Computed values

Crystal	Space group	Case	Method	Ionization energy [eV]
lithium hexahydroxostannate (Li2Sn(OH)6)	P2_1/c	(011) surface plane	r2SCAN	6.33
BaMg2Sb2	P-3m1	(10-11) surface	r2SCAN	3.90
(010)-oriented GaAl2As3 surface	Cc	-	r2SCAN	5.50
(013)-oriented Co2Sc2O3Se2 surface	Immm	-	r2SCAN	4.71